- MoSiN4 (R3m), temperature: 300, grain: 20, mass of: Si, mass: 88.9: Boltzmann equation in the hybrid HSE06, with Si's mass set to 88.9 HSE06 Boltzmann-transport mean phonon thermal conductivity at room temperature with mass substitution on one element 122.25 W/m·K, lattice thermal conductivity along the most conductive direction at room temperature from the Boltzmann transport equation (HSE06, atomic mass of one element changed) 133.30 W/m·K, lowest directional κL at room temperature from the HSE06 phonon Boltzmann transport equation with one element's mass modified 116.73 W/m·K, lattice thermal conductivity anisotropy ratio κ_max/κ_min at room temperature (BTE, HSE06, one element's mass changed) 1.14, average isotopically pure lattice thermal conductivity at room temperature (BTE, HSE06, atomic mass of one element changed) 144.71 W/m·K, HSE06-BTE average phonon linewidth normalized by frequency at room temperature with mass substitution on one element 0.37 %
- Be3GeS5 (C2221), temperature: 300, grain: 20, mass of: Ge, mass: 18.0: Boltzmann equation in the hybrid HSE06, with Ge's mass set to 18 HSE06 Boltzmann-transport mean phonon thermal conductivity at room temperature with mass substitution on one element 35.06 W/m·K, lattice thermal conductivity along the most conductive direction at room temperature from the Boltzmann transport equation (HSE06, atomic mass of one element changed) 37.44 W/m·K, lowest directional κL at room temperature from the HSE06 phonon Boltzmann transport equation with one element's mass modified 31.13 W/m·K, lattice thermal conductivity anisotropy ratio κ_max/κ_min at room temperature (BTE, HSE06, one element's mass changed) 1.20, average isotopically pure lattice thermal conductivity at room temperature (BTE, HSE06, atomic mass of one element changed) 36.23 W/m·K, HSE06-BTE average phonon linewidth normalized by frequency at room temperature with mass substitution on one element 0.40 %
- tetragonal V2ZnK2O7 (P-42_1m), temperature: 300, mass of: Zn, mass: 24.3: Boltzmann equation in the hybrid HSE06, with Zn's mass set to 24.3 HSE06 Boltzmann-transport mean phonon thermal conductivity at room temperature with mass substitution on one element 1.17 W/m·K, lattice thermal conductivity along the most conductive direction at room temperature from the Boltzmann transport equation (HSE06, atomic mass of one element changed) 1.45 W/m·K, lowest directional κL at room temperature from the HSE06 phonon Boltzmann transport equation with one element's mass modified 0.61 W/m·K, lattice thermal conductivity anisotropy ratio κ_max/κ_min at room temperature (BTE, HSE06, one element's mass changed) 2.39, average isotopically pure lattice thermal conductivity at room temperature (BTE, HSE06, atomic mass of one element changed) 1.18 W/m·K, HSE06-BTE average phonon linewidth normalized by frequency at room temperature with mass substitution on one element 5.78 %
- monoclinic SnGa2BaO6 (C2/m), temperature: 300, mass of: Ga, mass: 192.0: Boltzmann equation in the hybrid HSE06, with Ga's mass set to 192 HSE06 Boltzmann-transport mean phonon thermal conductivity at room temperature with mass substitution on one element 5.19 W/m·K, lattice thermal conductivity along the most conductive direction at room temperature from the Boltzmann transport equation (HSE06, atomic mass of one element changed) 6.72 W/m·K, lowest directional κL at room temperature from the HSE06 phonon Boltzmann transport equation with one element's mass modified 3.14 W/m·K, lattice thermal conductivity anisotropy ratio κ_max/κ_min at room temperature (BTE, HSE06, one element's mass changed) 2.14, average isotopically pure lattice thermal conductivity at room temperature (BTE, HSE06, atomic mass of one element changed) 5.25 W/m·K, HSE06-BTE average phonon linewidth normalized by frequency at room temperature with mass substitution on one element 2.44 %
- GaAl2N3 (Cmc21), temperature: 300, grain: 20, mass of: Ga, mass: 27.0: Boltzmann equation in the hybrid HSE06, with Ga's mass set to 27 HSE06 Boltzmann-transport mean phonon thermal conductivity at room temperature with mass substitution on one element 250.52 W/m·K, lattice thermal conductivity along the most conductive direction at room temperature from the Boltzmann transport equation (HSE06, atomic mass of one element changed) 255.64 W/m·K, lowest directional κL at room temperature from the HSE06 phonon Boltzmann transport equation with one element's mass modified 241.37 W/m·K, lattice thermal conductivity anisotropy ratio κ_max/κ_min at room temperature (BTE, HSE06, one element's mass changed) 1.06, average isotopically pure lattice thermal conductivity at room temperature (BTE, HSE06, atomic mass of one element changed) 255.30 W/m·K, HSE06-BTE average phonon linewidth normalized by frequency at room temperature with mass substitution on one element 0.21 %
- trigonal Al4Co2O9 (P-3c1), temperature: 300, mass of: Co, mass: 69.7: Boltzmann equation in the hybrid HSE06, with Co's mass set to 69.7 HSE06 Boltzmann-transport mean phonon thermal conductivity at room temperature with mass substitution on one element 33.18 W/m·K, lattice thermal conductivity along the most conductive direction at room temperature from the Boltzmann transport equation (HSE06, atomic mass of one element changed) 33.34 W/m·K, lowest directional κL at room temperature from the HSE06 phonon Boltzmann transport equation with one element's mass modified 32.85 W/m·K, lattice thermal conductivity anisotropy ratio κ_max/κ_min at room temperature (BTE, HSE06, one element's mass changed) 1.01, average isotopically pure lattice thermal conductivity at room temperature (BTE, HSE06, atomic mass of one element changed) 33.42 W/m·K, HSE06-BTE average phonon linewidth normalized by frequency at room temperature with mass substitution on one element 0.55 %
- monoclinic SnPt2CaO6 (P2/m), temperature: 300, mass of: Pt, mass: 48.0: Boltzmann equation in the hybrid HSE06, with Pt's mass set to 48 HSE06 Boltzmann-transport mean phonon thermal conductivity at room temperature with mass substitution on one element 28.68 W/m·K, lattice thermal conductivity along the most conductive direction at room temperature from the Boltzmann transport equation (HSE06, atomic mass of one element changed) 34.55 W/m·K, lowest directional κL at room temperature from the HSE06 phonon Boltzmann transport equation with one element's mass modified 22.12 W/m·K, lattice thermal conductivity anisotropy ratio κ_max/κ_min at room temperature (BTE, HSE06, one element's mass changed) 1.56, average isotopically pure lattice thermal conductivity at room temperature (BTE, HSE06, atomic mass of one element changed) 29.22 W/m·K, HSE06-BTE average phonon linewidth normalized by frequency at room temperature with mass substitution on one element 0.94 %